Calculated properties

PBEsol on HSE06 geometries run on diamond-cubic germanium, Sb–vacancy pair (Sb_Ge–v_Ge), at the measured lattice, charge -2, spin 1/2, about Cs symmetry, nucleus: Ge with 4 Ge at 2.45 to 2.49 Å, 4.3 Å from the atom with the most spin, mean of 2 alike (remark: probably depends on the cell's size; the isotropic part lacks core polarization) finished: isotropic ⁷³Ge hyperfine coupling a = -5.66 MHz, axial ⁷³Ge hyperfine coupling b (A∥ = a + 2b) = -1.69 MHz
PBEsol on HSE06 geometries run on rutile germania (space group P4_2/mnm), Au substitutional on Ge (Au_Ge), charge 0, spin 1/2, about C2h symmetry, nucleus: Ge with 6 O at 1.86 to 1.91 Å, 3.47 Å from the atom with the most spin, mean of 4 alike (remark: the isotropic part lacks core polarization) finished: isotropic ⁷³Ge hyperfine coupling a = -5.60 MHz, axial ⁷³Ge hyperfine coupling b (A∥ = a + 2b) = -0.18 MHz
HSE run on zinc-blende SiGe (space group F-43m), Mn on Si's site, an ordered alloy, charge 0, spin 3/2, about C3v symmetry, nucleus: Ge with 3 Si at 2.37 to 2.40 Å and 1 Mn at 2.51 Å, 2.51 Å from the atom with the most spin, mean of 3 alike (remark: may be spin-contaminated; sensitive to the k-mesh; the isotropic part lacks core polarization) finished: isotropic ⁷³Ge hyperfine coupling a = 15.3 MHz, axial ⁷³Ge hyperfine coupling b (A∥ = a + 2b) = 4.19 MHz
HSE run on cubic yttria, Ca substitutional on Y neighboring a Ge substitutional on Y (Ca_Y–Ge_Y), charge +1, spin 1/2, on the Y site with 6 O at a mean 2.28 Å and the Y site with 6 O at a mean 2.28 Å, about C1 symmetry, nucleus: Ge with 4 O at 1.79 to 1.82 Å, part of the defect, 2.93 Å from the atom with the most spin (remark: the isotropic part lacks core polarization) finished: isotropic ⁷³Ge hyperfine coupling a = 0.98 MHz, axial ⁷³Ge hyperfine coupling b (A∥ = a + 2b) = 0.04 MHz